Computed values

crystal  symmetry  case  method  remark  result
Si11C  P3m1, No. 156  germanium atom occupying a carbon lattice site (Ge_{C}), 1 out of 4  GFN1-xTB (tight binding)  -  mean density of states in a window of roughly ±0.4 eV centred on E_F 0.122 states/eV per atom
NiSbTe  P213, No. 198  -  DFT-PBEsol  -  mean density of states in a window of roughly ±0.4 eV centred on E_F 0.485 states/eV per atom; modulus of rigidity (Hill average) 52.15 GPa; isotropic Young's modulus in the Voigt–Reuss–Hill (VRH) scheme 132.5 GPa; C11 183.0 GPa; C12 53.04 GPa; C44 45.00 GPa
FeRhNi6  P4/mmm, No. 123  -  DFT-r2SCAN  -  mean density of states in a window of roughly ±0.4 eV centred on E_F 0.981 states/eV per atom; spin polarisation of the electronic states near the Fermi level -68.06 %; maximum spin magnetic moment on a single atom 3.140 μB
Sr2Bi2O2S3  C2/m  Sb substituting for S (10-fold site), 1 in 9  r2SCAN+D3(BJ)  -  net spin magnetisation per cell 1 μB; maximum spin magnetic moment on a single atom 0.482 μB
YInBi2  P4/mmm, No. 123  -  DFT-PBEsol  -  minimum optical phonon frequency ω_min at the Γ point (imaginary modes negative) 52.22 cm⁻¹
CaF2  Fm-3m  Te substituting for Ca, 1 in 8  DFT-r2SCAN  -  net spin magnetisation per cell 2 μB; maximum spin magnetic moment on a single atom 0.649 μB
Ba2NiBiO6  Fm-3m, No. 225  germanium atom occupying a nickel lattice site (Ge_{Ni}), 1 out of 4  DFT-PBEsol  -  energy of substitution -3.21 eV
Ra2LuMoO6  Fm-3m, No. 225  (110) facet, 8.9 Å thick  DFT-PBEsol  -  surface formation energy 1.26 J m⁻²
ordered GeSb2S1.5Te2.5  Cm, No. 8  -  CAM-B3LYP  -  computed maximum bandgap in the neighbourhood of the Fermi energy 1.573 eV; computed energy separation between the highest filled and lowest empty states 1.573 eV
Nb3WS8  Cm, No. 8  scandium atom occupying a niobium lattice site (Sc_{Nb}) (site 3 of 3), 1 out of 12  r2SCAN+rVV10  doubtful: the cell isn't fully relaxed  mean density of states in a window of roughly ±0.4 eV centred on E_F 0.456 states/eV per atom
Nb4Sn3  I4/mmm, No. 139  (101) facet, 7.0 Å thick  DFT-PBEsol  -  surface formation energy 1.89 J m⁻²
Pt4Si  P4/nmm, No. 129  -  OFR2  doubtful  mean density of states in a window of roughly ±0.2 eV centred on E_F 0.574 states/eV per atom
Hf6CuZn5  C2/m  neutral Hf vacancy (next to 1 Cu and 7 Zn), 24-atom cell  DFT (LDA)  -  mean density of states in a window of roughly ±0.4 eV centred on E_F 0.851 states/eV per atom
MnFeB2  Amm2, No. 38  -  DFT (LDA)  -  mean density of states in a window of roughly ±0.2 eV centred on E_F 0.554 states/eV per atom; average Fermi velocity 3.283 10⁵ m/s; spin polarisation of the electronic states near the Fermi level -20.46 %; maximum spin magnetic moment on a single atom 2.187 μB
Pb2OF2  P42/nmc, No. 137  -  DFT-HSE06  -  computed band gap E_g 3.97 eV
B-type scandium sesquioxide  C2/m, No. 12  lead atom occupying a scandium lattice site (Pb_{Sc}) (site 3 of 3), 1 out of 12  r2SCAN+rVV10  -  net spin magnetisation per cell 0.917 μB; maximum spin magnetic moment on a single atom 0.184 μB
Cu3Si  Pm-3m  (111) surface, 6.2 Å film  DFT-HSE06  -  mean density of states in a window of roughly ±0.2 eV centred on E_F 0.221 states/eV per atom
rock-salt stannous selenide  Fm-3m, No. 225  cobalt atom occupying a tin lattice site (Co_{Sn}), 1 out of 16  DFT-PBEsol  doubtful: the moment doesn't fit the electron count, so bands are partly filled on this k-mesh  net spin magnetisation per cell 2.736 μB; maximum spin magnetic moment on a single atom 1.930 μB
ZrTi2H4  Fd-3m  W substituting for Ti, 1 in 16  DFT-r2SCAN  -  computed energy separation between the highest filled and lowest empty states 0.000 eV
Sc5Te2  Cmcm  neutral Sc vacancy (site 2 of 5), 28-atom cell  SG4  -  mean density of states in a window of roughly ±0.4 eV centred on E_F 1.015 states/eV per atom
Ca3PdAl3Ge2  P-62m, No. 189  (10-10) facet, 12.0 Å thick  DFT-r2SCAN  -  E_vac − E_F 2.97 eV
Ga3SiCP3  Pm, No. 6  -  MS-B86bl  -  average volume per atom 17.5 Å3/atom
Hf6Ir5Rh  P-1, No. 2  -  OFR2  -  mean density of states in a window of roughly ±0.4 eV centred on E_F 0.473 states/eV per atom
ordered In0.625Ga0.375Se0.625S0.375  P3m1, No. 156  neutral indium vacancy (V_{In}) (site 4 of 5), cell size N_atoms = 48  vdW-DF2  doubtful: the moment doesn't fit the electron count, so bands are partly filled on this k-mesh  net spin magnetisation per cell 0.626 μB; maximum spin magnetic moment on a single atom 0.051 μB